{"formula": "adsorbate-free CoSi2(111) cut to expose an intact Si-Co-Si sandwich layer", "case": "surface Si atom (bonded to 3 Co and 2 Si, and to Cl and W of the adsorbate; 0.1 Å below the adsorbate-free surface's top heavy atom) beside intact adsorbed WOCl4, adsorbate coverage of 0.91 per nm²", "xc": "r2SCAN+rVV10", "remark": "partly dissociated, with a bond stretched by over 18%; at best metastable, as a reacted form is lower", "shortest bond length Si-Co [Å]": 2.20, "longest bond length Si-Co [Å]": 2.35, "shortest bond length Si-Si [Å]": 2.50, "longest bond length Si-Si [Å]": 2.58, "bond length Si-Cl (to the adsorbate) [Å]": 2.41, "bond length Si-W (to the adsorbate) [Å]": 2.52}